Relaxed structures from a DFT study of Cl2 adsorbed on bare Cu(100)

They can include metastable forms and reference structures, such as a clean host or a free molecule. Learned potentials proposed many of the starting structures, and made any amorphous part.

A slab (Cl2Cu64), relaxed in r2SCAN+rVV10 with the first 32 atoms held:
66
Lattice="10.07 0 0 0 10.07 0 0 0 22" pbc="T T F"
Cu 1.259 1.259 5
Cu 3.776 1.259 5
Cu 6.294 1.259 5
Cu 8.811 1.259 5
Cu 1.259 3.776 5
Cu 3.776 3.776 5
Cu 6.294 3.776 5
Cu 8.811 3.776 5
Cu 1.259 6.294 5
Cu 3.776 6.294 5
Cu 6.294 6.294 5
Cu 8.811 6.294 5
Cu 1.259 8.811 5
Cu 3.776 8.811 5
Cu 6.294 8.811 5
Cu 8.811 8.811 5
Cu 0 0 6.78
Cu 2.518 0 6.78
Cu 5.035 0 6.78
Cu 7.553 0 6.78
Cu 0 2.518 6.78
Cu 2.518 2.518 6.78
Cu 5.035 2.518 6.78
Cu 7.553 2.518 6.78
Cu 0 5.035 6.78
Cu 2.518 5.035 6.78
Cu 5.035 5.035 6.78
Cu 7.553 5.035 6.78
Cu 0 7.553 6.78
Cu 2.518 7.553 6.78
Cu 5.035 7.553 6.78
Cu 7.553 7.553 6.78
Cu 3.776 3.776 8.548
Cu 8.811 3.776 8.548
Cu 1.259 1.284 8.603
Cu 3.776 1.265 8.572
Cu 6.294 1.284 8.603
Cu 8.812 1.265 8.572
Cu 1.259 3.776 8.597
Cu 6.294 3.776 8.597
Cu 1.259 6.269 8.603
Cu 3.776 6.288 8.572
Cu 6.294 6.269 8.603
Cu 8.812 6.288 8.572
Cu 1.259 8.811 8.551
Cu 3.777 8.811 8.564
Cu 6.294 8.812 8.551
Cu 8.811 8.812 8.564
Cu 0.002 7.569 10.3
Cu 2.516 7.569 10.3
Cu 5.037 7.569 10.3
Cu 7.551 7.57 10.3
Cu 0.002 10.054 10.3
Cu 2.516 10.053 10.3
Cu 5.037 10.053 10.3
Cu 7.551 10.054 10.3
Cu 0.011 2.481 10.356
Cu 2.506 2.48 10.357
Cu 5.045 2.48 10.356
Cu 7.542 2.48 10.356
Cu 0.011 5.072 10.357
Cu 2.506 5.072 10.357
Cu 5.045 5.073 10.356
Cu 7.541 5.073 10.356
Cl 3.779 3.776 12.005
Cl 8.808 3.776 12.006

A slab (Cl2Cu64), relaxed in r2SCAN+rVV10 with the first 32 atoms held:
66
Lattice="10.07 0 0 0 10.07 0 0 0 22" pbc="T T F"
Cu 1.259 1.259 5
Cu 3.776 1.259 5
Cu 6.294 1.259 5
Cu 8.811 1.259 5
Cu 1.259 3.776 5
Cu 3.776 3.776 5
Cu 6.294 3.776 5
Cu 8.811 3.776 5
Cu 1.259 6.294 5
Cu 3.776 6.294 5
Cu 6.294 6.294 5
Cu 8.811 6.294 5
Cu 1.259 8.811 5
Cu 3.776 8.811 5
Cu 6.294 8.811 5
Cu 8.811 8.811 5
Cu 0 0 6.78
Cu 2.518 0 6.78
Cu 5.035 0 6.78
Cu 7.553 0 6.78
Cu 0 2.518 6.78
Cu 2.518 2.518 6.78
Cu 5.035 2.518 6.78
Cu 7.553 2.518 6.78
Cu 0 5.035 6.78
Cu 2.518 5.035 6.78
Cu 5.035 5.035 6.78
Cu 7.553 5.035 6.78
Cu 0 7.553 6.78
Cu 2.518 7.553 6.78
Cu 5.035 7.553 6.78
Cu 7.553 7.553 6.78
Cu 1.258 6.294 8.548
Cu 6.294 6.294 8.548
Cu 1.259 1.259 8.563
Cu 3.776 1.259 8.551
Cu 6.294 1.259 8.563
Cu 8.811 1.259 8.55
Cu 1.259 3.782 8.572
Cu 3.776 3.801 8.603
Cu 6.294 3.782 8.572
Cu 8.811 3.801 8.603
Cu 3.776 6.294 8.597
Cu 8.811 6.294 8.597
Cu 1.259 8.806 8.572
Cu 3.776 8.787 8.603
Cu 6.294 8.806 8.572
Cu 8.811 8.786 8.603
Cu 2.519 0.017 10.3
Cu 5.034 0.017 10.3
Cu 7.554 0.017 10.3
Cu 10.068 0.017 10.3
Cu 2.519 2.501 10.3
Cu 5.033 2.501 10.3
Cu 7.554 2.501 10.3
Cu 10.068 2.501 10.3
Cu 2.529 4.998 10.356
Cu 5.024 4.999 10.357
Cu 7.563 4.997 10.357
Cu 10.059 4.996 10.357
Cu 2.529 7.59 10.356
Cu 5.024 7.589 10.357
Cu 7.563 7.591 10.357
Cu 10.059 7.591 10.356
Cl 1.244 6.294 12.004
Cl 6.306 6.294 12.006

A slab (Cl2Cu64), relaxed in rev-vdW-DF2 with the first 32 atoms held:
66
Lattice="10.204 0 0 0 10.204 0 0 0 22.2926" pbc="T T F"
Cu 1.276 1.276 5.067
Cu 3.826 1.276 5.067
Cu 6.378 1.276 5.067
Cu 8.928 1.276 5.067
Cu 1.276 3.826 5.067
Cu 3.826 3.826 5.067
Cu 6.378 3.826 5.067
Cu 8.928 3.826 5.067
Cu 1.276 6.378 5.067
Cu 3.826 6.378 5.067
Cu 6.378 6.378 5.067
Cu 8.928 6.378 5.067
Cu 1.276 8.928 5.067
Cu 3.826 8.928 5.067
Cu 6.378 8.928 5.067
Cu 8.928 8.928 5.067
Cu 0 0 6.87
Cu 2.551 0 6.87
Cu 5.102 0 6.87
Cu 7.653 0 6.87
Cu 0 2.551 6.87
Cu 2.551 2.551 6.87
Cu 5.102 2.551 6.87
Cu 7.653 2.551 6.87
Cu 0 5.102 6.87
Cu 2.551 5.102 6.87
Cu 5.102 5.102 6.87
Cu 7.653 5.102 6.87
Cu 0 7.653 6.87
Cu 2.551 7.653 6.87
Cu 5.102 7.653 6.87
Cu 7.653 7.653 6.87
Cu 1.276 1.276 8.674
Cu 3.827 1.276 8.663
Cu 6.377 1.276 8.675
Cu 8.928 1.276 8.662
Cu 1.276 3.832 8.683
Cu 6.378 3.832 8.684
Cu 3.827 3.851 8.715
Cu 8.928 3.851 8.715
Cu 1.275 6.378 8.659
Cu 3.827 6.378 8.708
Cu 6.378 6.378 8.66
Cu 8.928 6.378 8.709
Cu 1.276 8.924 8.683
Cu 3.827 8.905 8.715
Cu 6.378 8.923 8.684
Cu 8.928 8.904 8.715
Cu 2.553 0.017 10.437
Cu 5.101 0.017 10.437
Cu 7.655 0.017 10.436
Cu 10.202 0.017 10.436
Cu 2.553 2.535 10.437
Cu 5.101 2.535 10.437
Cu 7.655 2.534 10.436
Cu 10.202 2.534 10.436
Cu 2.563 5.065 10.487
Cu 5.09 5.065 10.488
Cu 7.664 5.063 10.489
Cu 10.193 5.063 10.489
Cu 2.563 7.691 10.487
Cu 5.09 7.691 10.488
Cu 7.664 7.692 10.489
Cu 10.193 7.692 10.489
Cl 1.263 6.378 12.156
Cl 6.388 6.378 12.158

A slab (Cl2Cu64), relaxed in vdW-DF2 with the first 32 atoms held:
66
Lattice="10.6168 0 0 0 10.6168 0 0 0 23.1946" pbc="T T F"
Cu 1.327 1.327 5.271
Cu 3.981 1.327 5.271
Cu 6.636 1.327 5.271
Cu 9.289 1.327 5.271
Cu 1.327 3.981 5.271
Cu 3.981 3.981 5.271
Cu 6.636 3.981 5.271
Cu 9.289 3.981 5.271
Cu 1.327 6.636 5.271
Cu 3.981 6.636 5.271
Cu 6.636 6.636 5.271
Cu 9.289 6.636 5.271
Cu 1.327 9.289 5.271
Cu 3.981 9.289 5.271
Cu 6.636 9.289 5.271
Cu 9.289 9.289 5.271
Cu 0 0 7.148
Cu 2.655 0 7.148
Cu 5.308 0 7.148
Cu 7.963 0 7.148
Cu 0 2.655 7.148
Cu 2.655 2.655 7.148
Cu 5.308 2.655 7.148
Cu 7.963 2.655 7.148
Cu 0 5.308 7.148
Cu 2.655 5.308 7.148
Cu 5.308 5.308 7.148
Cu 7.963 5.308 7.148
Cu 0 7.963 7.148
Cu 2.655 7.963 7.148
Cu 5.308 7.963 7.148
Cu 7.963 7.963 7.148
Cu 1.327 1.327 9.016
Cu 3.982 1.327 9.005
Cu 6.635 1.327 9.016
Cu 9.29 1.327 9.003
Cu 1.327 3.989 9.033
Cu 6.636 3.989 9.033
Cu 1.327 6.636 9.003
Cu 6.636 6.636 9.003
Cu 1.327 9.283 9.033
Cu 6.636 9.283 9.033
Cu 3.982 4.006 9.062
Cu 9.29 4.007 9.063
Cu 3.982 6.636 9.07
Cu 9.29 6.636 9.072
Cu 3.982 9.266 9.062
Cu 9.29 9.264 9.063
Cu 2.656 0.024 10.848
Cu 5.306 0.024 10.849
Cu 7.965 0.025 10.848
Cu 10.615 0.025 10.848
Cu 2.656 2.63 10.848
Cu 5.306 2.63 10.848
Cu 7.965 2.629 10.848
Cu 10.615 2.629 10.848
Cu 2.679 5.246 10.893
Cu 5.284 5.246 10.895
Cu 7.986 5.242 10.897
Cu 10.594 5.242 10.897
Cu 2.679 8.026 10.894
Cu 5.284 8.026 10.895
Cu 7.986 8.029 10.897
Cu 10.594 8.029 10.897
Cl 1.308 6.636 12.652
Cl 6.652 6.636 12.655

A slab (Cl2Cu64), relaxed in RPBE with the first 32 atoms held:
66
Lattice="10.3882 0 0 0 10.3882 0 0 0 22.6952" pbc="T T F"
Cu 1.299 1.299 5.158
Cu 3.895 1.299 5.158
Cu 6.493 1.299 5.158
Cu 9.089 1.299 5.158
Cu 1.299 3.895 5.158
Cu 3.895 3.895 5.158
Cu 6.493 3.895 5.158
Cu 9.089 3.895 5.158
Cu 1.299 6.493 5.158
Cu 3.895 6.493 5.158
Cu 6.493 6.493 5.158
Cu 9.089 6.493 5.158
Cu 1.299 9.089 5.158
Cu 3.895 9.089 5.158
Cu 6.493 9.089 5.158
Cu 9.089 9.089 5.158
Cu 0 0 6.994
Cu 2.598 0 6.994
Cu 5.194 0 6.994
Cu 7.792 0 6.994
Cu 0 2.598 6.994
Cu 2.598 2.598 6.994
Cu 5.194 2.598 6.994
Cu 7.792 2.598 6.994
Cu 0 5.194 6.994
Cu 2.598 5.194 6.994
Cu 5.194 5.194 6.994
Cu 7.792 5.194 6.994
Cu 0 7.792 6.994
Cu 2.598 7.792 6.994
Cu 5.194 7.792 6.994
Cu 7.792 7.792 6.994
Cu 1.299 1.299 8.827
Cu 3.896 1.299 8.818
Cu 6.493 1.299 8.827
Cu 9.09 1.299 8.817
Cu 1.298 3.903 8.84
Cu 6.493 3.903 8.84
Cu 1.298 6.493 8.811
Cu 6.493 6.493 8.811
Cu 1.298 9.083 8.84
Cu 6.493 9.083 8.84
Cu 3.896 3.923 8.872
Cu 9.09 3.924 8.873
Cu 3.896 6.493 8.865
Cu 9.09 6.493 8.866
Cu 3.896 9.062 8.872
Cu 9.09 9.062 8.873
Cu 2.598 0.017 10.611
Cu 5.193 0.017 10.612
Cu 7.793 0.017 10.611
Cu 10.387 0.017 10.611
Cu 2.598 2.58 10.611
Cu 5.193 2.58 10.612
Cu 7.793 2.58 10.611
Cu 10.387 2.58 10.611
Cu 2.605 5.161 10.666
Cu 5.186 5.161 10.667
Cu 7.798 5.16 10.668
Cu 10.381 5.16 10.668
Cu 2.605 7.825 10.666
Cu 5.186 7.824 10.667
Cu 7.798 7.825 10.668
Cu 10.381 7.825 10.668
Cl 1.289 6.493 12.4
Cl 6.5 6.493 12.402
